First-principles data

- bare Pt(111) surface, ordered monolayer of the thiol C11H25NS (R-SH → RS* + ½ H2, R = 11-aminoundecyl), Γ = 5 molecules nm⁻², 1/cell: rev-vdW-DF2 (remark: this kind of calculation missed its lab check; such changes were mostly too negative) ΔΦ -2.84 eV
- a bilayer of GaSe-type In2SeTe (Se-In-In-Te from the bottom) on GaSe-type In2SeTe (Te-In-In-Se from the bottom) in AbbA BaaB stacking, sites lettered from the bottom, anions in capitals: rev-vdW-DF2 with spin-orbit coupling (remark: not checked against measurements) energy of the valence band top at the Gamma point measured from the vacuum level above -5.187 eV, VBM weight on layer 1 from the bottom 50 %, VBM weight on layer 2 from the bottom 50 %, conduction band minimum at Γ relative to the top vacuum level -4.547 eV, fraction of the CBM probability density in layer 1 from the bottom 50 %, fraction of the CBM probability density in layer 2 from the bottom 50 %
- O diffusion along the Σ9 (221)[1-10] symmetric tilt grain boundary in fcc Au: DFT (r2SCAN) (remark: this method missed its lab check) ΔE for moving the solute from its most stable bulk Au site to the segregation site (negative = downhill) -0.38 eV
- amorphous SiO_x network with stoichiometry x = 1.75 (represented by Si40O70), reaction Si-Si + HBr → Si-Br + H-Si of one molecule with one Si-Si bond, one bond (d = 2.3 Å) picked for its low-lying product, attacked Si with 3 O and 1 Si neighbours, leaving Si with 3 O and 1 Si neighbours at 110°, 110°, 111° to the bond: PBE0-D3(BJ) on r2SCAN+rVV10 geometries (remark: the glass is a bond-switching model) calculated zone-centre energy gap of the cell prior to the molecule's arrival 6.37 eV, calculated Γ-point electronic gap of the cell in the initial state (molecule in place, not yet reacted) 6.38 eV, calculated transition-state band gap at Γ 5.61 eV, calculated product-state energy gap of the cell at the Gamma point 6.35 eV